First-principles data

With DFT-r2SCAN, we obtain for the neutral Ag_i defect in ZnAgSr2 (space group P4/mmm) (32 atoms per supercell) a largest atomic shift in the host crystal of 1.301 Å.

Calculations on MnMgCs2F6 (space group P4/mmm) with DFT-HSE06 yield a calculated VBM–CBM gap of 5.68 eV.

Calculations on a (010)-oriented monoclinic cerium niobate surface (thickness t = 5.6 Å) with DFT-r2SCAN yield a maximum site-projected spin moment of 0.949 μ_B.

Calculations on the neutral La_Y defect (site 1 of 2) in Y3LaAs4 (space group Cmmm) (relative to the pure elements, supercell of 32 atoms) with DFT (LDA) (remark: doubtful: it includes the strain energy of another functional's geometry) yield an E_form of 0.18 eV.